First-principles data

formula  space group  theory  cell parameter a [Å]  c-axis lattice parameter [Å]  volumetric mass density [g/cm3]  mean nearest-neighbour distance [Å]  minimum atomic pair distance r_min [Å]
In2O6W  P4_2/mnm, no. 136  PBE  4.877  9.648  7.373  1.987  1.933